First-principles data

Formula; Space group; Method; Density of states within about 0.4 eV of the Fermi energy [states/eV per atom]; GH [GPa]; E_VRH [GPa]; max. Γ phonon freq. (computed cell) [1/cm]; Largest atomic spin magnetic moment [μB]; Poisson's ratio (Hill)
tetragonal Tl5FeY; I4/mmm; PBEsol; 0.570; 26.25; 68.72; 169.7; 2.342; 0.309